amorphous SiO2 with an OH coverage of 4.1 nm⁻², etch step (*O)2SiF(OH) + HCl(g) → (*O)SiClF(OH) + *OH (HCl breaking the Si-O back bond), initial Si site coordination: 1 F at 1.59 Å + 3 O at 1.59/1.61/1.63 Å, A_cell = 1.45 nm² by r²SCAN+rVV10 (remark: this method missed its lab check on barriers; one patch of a glass that a learned potential made; one site of one small amorphous model; the reference surface relaxed to a lower form; the surface is metastable, as it has a lower form) -> Ea from the adsorbed state 1.32 eV, energy of the transition state relative to the isolated reactants 0.80 eV, activation energy of the reverse reaction 0.49 eV
Si(111)-H surface, reaction PH3(g) + H* → PH2* + H2(g) (exchange with a surface group; the two bonds swap partners) at a surface Si atom, 1.15 nm² surface cell by HSE06-D3(BJ)//r²SCAN+rVV10 (remark: not checked against measurements) -> Ea from the adsorbed state 2.08 eV, apparent activation energy (TS relative to the separated reactants) 1.89 eV, Ea,rev (from adsorbed products) 2.33 eV, overall activation energy, largest rise from any state to a later one, with desorption included 2.08 eV
aminated monoclinic HfO2(001), with 3.8 bridging NH2 and 3.8 bridging OH per nm², etch step *Hf + *OH + HF(g) + H2O(g) → *Hf-F + H2O(g) + H2O(g) (HF turning OH into H2O, with H2O as the proton's relay), 1.06 nm² cell by RPBE//r²SCAN+rVV10 (remark: not checked against measurements; a barrierless path may exist; the surface is metastable, as it has a lower form) -> Ea from the adsorbed state 0.19 eV, energy of the transition state relative to the isolated reactants -0.03 eV
clean Si(001) (2×1) with two atomic layers of Ge on top, reaction Si2H6(g) → Si2H5* + H* (dissociative adsorption) at the two atoms of one dimer (bare Ge and bare Ge), 2.36 nm² surface cell by RPBE//r²SCAN+rVV10 (remark: r2SCAN+rVV10 missed its lab check on barriers) -> Ea from the adsorbed state 0.62 eV, apparent activation energy (TS relative to the separated reactants) 0.84 eV, activation energy of the reverse reaction 1.50 eV, energetic span of the reaction path (largest rise from any state to a later one) 0.84 eV
bare TiN(100), reaction Ru(C6H6)(chd) → Ru(chd)* + C6H6* (Ru(C6H6)(chd) = (benzene)(1,3-cyclohexadiene)ruthenium) at a full inhibitor layer of butanethiol (bound by BuSH → C4H9S* + ½ H2; 5.6 per nm²), 1.78 nm² cell by r²SCAN+rVV10 (remark: not checked against measurements; from a constrained structure, not a true saddle; its electronic state is in doubt; the inhibitors move aside, over an unknown barrier; the reference layer relaxed to a lower form) -> activation barrier relative to the adsorbed state 6.48 eV
a-Si3N4 surface bearing 4.3 NH2 groups and 4.3 NH groups per nm², reaction N-H* + HfCp2Cl2 → N-Hf(C5H5)Cl2* + CpH (HfCp2Cl2 = dichlorobis(cyclopentadienyl)hafnium), 1.16 nm² supercell by r²SCAN+rVV10 (remark: this method missed its lab check on barriers; a higher saddle may lie on the way; its edge-sharing tetrahedra may be unusually reactive; one patch of a glass that a learned potential made; the adsorbed and transition states count from slightly different forms of the surface; the slab has a lower form) -> activation barrier relative to the adsorbed state 1.79 eV